* CaCu5-type SrCu5 (P6/mmm, No. 191), (0001) in-plane biaxial strain of +1.5%: PET-OMat-S (machine-learned potential) strain energy per atom 2.311 meV per atom, mean in-plane stress σ_∥ (positive = tensile) 1.500 GPa
* SnGeO4 (I-4m2), -1.2% uniaxial strain along [001]: DFT (r2SCAN) strain energy per atom 1.012 meV per atom, uniaxial tensile stress (negative in compression) -1.983 GPa
* Ag1 Nb1 O3 (Cmcm, No. 63), uniaxial strain ∥ [001]: -0.5%: PET-OMAD-S (machine-learned potential) strain energy per atom 0.268 meV per atom, uniaxial tensile stress (negative in compression) -1.451 GPa
* Al1 Ga3 In2 Sb6 (Pmm2, No. 25), ε_biax = +2.4% in the (100) plane, all other strains zero: PET-MAD-S 1.6 (machine-learned potential) strain energy per atom 11.87 meV per atom, mean in-plane stress σ_∥ (positive = tensile) 2.430 GPa
* Bi1 Li2 Nb1 O6 (R3, No. 146), (0001) in-plane biaxial strain of +3%: DFT-PBEsol strain energy per atom 14.38 meV per atom, mean in-plane stress σ_∥ (positive = tensile) 6.695 GPa
* Al2 Ge1 O7 Si1 (Cm, No. 8), (001) in-plane biaxial strain of -0.75%: PET-OMat-S (machine-learned potential) strain energy per atom 0.954 meV per atom, mean in-plane stress σ_∥ (positive = tensile) -1.892 GPa
* Cd1 Mg1 O4 Zn2 (Cm, No. 8), uniaxial strain ∥ [010]: -1.5%: PW91 strain energy per atom 0.946 meV per atom, uniaxial tensile stress (negative in compression) -1.388 GPa
* Au1 Co1 La2 Sb4 (P-4m2, No. 115), ε_biax = +1.5% in the (001) plane, all other strains zero: PET-OMat-S (machine-learned potential) strain energy per atom 5.154 meV per atom, mean in-plane stress σ_∥ (positive = tensile) 2.050 GPa
* C5 Ge1 Si6 (Cm, No. 8), (001) in-plane biaxial strain of +1.2%: PET-OMAD-S (machine-learned potential) strain energy per atom 4.300 meV per atom, mean in-plane stress σ_∥ (positive = tensile) 4.802 GPa
* Te (Pm-3m), +1.5% shear strain between [110] and [001]: DFT-PBE strain energy per atom 0.164 meV per atom, shear stress τ 0.093 GPa
* Li2 Nb1 O6 Ta1 (C2, No. 5), uniaxial strain ∥ [010]: +1%: SevenNet-l3i5+D3(BJ) (machine-learned potential) strain energy per atom 0.575 meV per atom, uniaxial tensile stress (negative in compression) 1.547 GPa
* As1 Nb3 P3 Ta1 (Cm, No. 8), ε_biax = +3% in the (001) plane, all other strains zero: DFT-PBEsol strain energy per atom 36.86 meV per atom, mean in-plane stress σ_∥ (positive = tensile) 11.81 GPa
* Co1 Cu1 Ni1 (P3m1, No. 156), uniaxial strain ∥ [1-100]: -3%: PET-OMat-S (machine-learned potential) strain energy per atom 6.830 meV per atom, uniaxial tensile stress (negative in compression) -6.468 GPa
* Hf1 Pt1 Se4 (C2/m, No. 12), (100) in-plane biaxial strain of -2%: r2SCAN+rVV10 strain energy per atom 7.964 meV per atom, mean in-plane stress σ_∥ (positive = tensile) -2.686 GPa
* Sr2HfTiO6 (P4/mmm), +1.5% uniaxial strain along [110]: DFT-PBEsol strain energy per atom 2.645 meV per atom, uniaxial tensile stress (negative in compression) 4.502 GPa
* Ge1 Sn1 (Imm2, No. 44), (010) in-plane biaxial strain of +1%: PET-OMAD-S (machine-learned potential) strain energy per atom 1.517 meV per atom, mean in-plane stress σ_∥ (positive = tensile) 0.856 GPa
* C2 Ga1 V1 (P3m1, No. 156), (0001) in-plane biaxial strain of +2%: DFT-PBEsol strain energy per atom 7.937 meV per atom, mean in-plane stress σ_∥ (positive = tensile) 5.538 GPa
* wurtzite CdS (P63mc), +1.2% uniaxial strain along [0001]: Stillinger-Weber (force field) strain energy per atom 1.239 meV per atom, uniaxial tensile stress (negative in compression) 1.322 GPa
* beta-MoGe2, (001) in-plane biaxial strain of -0.5%: PET-OMat-S (machine-learned potential) strain energy per atom 0.870 meV per atom, mean in-plane stress σ_∥ (positive = tensile) -1.820 GPa
* fluorite-type Al2Cu (Fm-3m, No. 225), ε_biax = -3% in the (001) plane, all other strains zero: PET-OMAD-S (machine-learned potential) strain energy per atom 21.07 meV per atom, mean in-plane stress σ_∥ (positive = tensile) -7.666 GPa
* Ge1 Mg1 O6 Ti2 (R3, No. 146), (11-20) in-plane biaxial strain of -1.5%: SevenNet-0+D3(BJ) (machine-learned potential) strain energy per atom -1.927 meV per atom, mean in-plane stress σ_∥ (positive = tensile) -1.872 GPa
* Ba2 Cl1 Cu1 O2 (R-3m, No. 166), (0001) in-plane biaxial strain of +1%: DFT-PBEsol strain energy per atom 1.086 meV per atom, mean in-plane stress σ_∥ (positive = tensile) 0.812 GPa
* As1 Nb1 (I4_1md, No. 109), (110) in-plane biaxial strain of +1%: PW91 strain energy per atom 3.723 meV per atom, mean in-plane stress σ_∥ (positive = tensile) 3.532 GPa
* Al1 C4 Si1 Ti6 (P-6m2, No. 187), (0001) in-plane biaxial strain of +2%: DFT-PBE strain energy per atom 11.51 meV per atom, mean in-plane stress σ_∥ (positive = tensile) 7.362 GPa
* YBCO (YBa2Cu3O7), +1% uniaxial strain along [100]: DFT-PBEsol strain energy per atom 0.399 meV per atom, uniaxial tensile stress (negative in compression) 1.364 GPa
* Hf1 O4 Zr1 (Cmmm, No. 65), uniaxial ε_[001] = +3%, ε_⊥ = 0: LAK strain energy per atom 15.41 meV per atom, uniaxial tensile stress (negative in compression) 13.13 GPa
* Mo2 Nb1 O8 Ta1 (Cmm2, No. 35), (001) in-plane biaxial strain of -3%: DFT (LDA) (remark: doubtful) strain energy per atom 23.50 meV per atom
* Si5 Sn1 (P3m1, No. 156), strained +3.6% in shear between [0001] and [11-20]: DFT (LDA) strain energy per atom 3.858 meV per atom, shear stress τ 1.572 GPa
* hexagonal close-packed Li, (11-20) in-plane biaxial strain of +1.2%: MEAM (force field) strain energy per atom 0.426 meV per atom, mean in-plane stress σ_∥ (positive = tensile) 0.270 GPa
* Cd2Ta2O7 (Fd-3m), +4.5% shear strain between [001] and [110]: PET-OMat-S+D3(BJ) (machine-learned potential) strain energy per atom 7.665 meV per atom, shear stress τ 4.191 GPa
* A-type Lu2O3 (P-3m1, No. 164), (0001) in-plane biaxial strain of -1.5%: PET-OMat-S (machine-learned potential) strain energy per atom 5.905 meV per atom, mean in-plane stress σ_∥ (positive = tensile) -5.056 GPa
* H3 Li2 Na1 (P-3m1, No. 164), uniaxial strain ∥ [11-20]: -2%: MACE-MPA-0 (machine-learned potential) strain energy per atom 0.916 meV per atom, uniaxial tensile stress (negative in compression) -1.473 GPa